1. TiWB3 [Cmcm]: PBE average volume per atom 9.3 Å³/atom
2. Li2BaSnSe4 [I-42m]: r²SCAN+rVV10 density ρ 4.54 g/cm³, signed distance to the hull of all other phases (positive above) -35 meV/atom, cohesive energy per atom 3.83 eV per atom
3. ScCoH6 [Fm-3m]: r2SCAN average volume per atom 9.9 Å³/atom
4. PbGa2Br8 [C2/m]: rev-vdW-DF2 net magnetization 0.00 Bohr magnetons per atom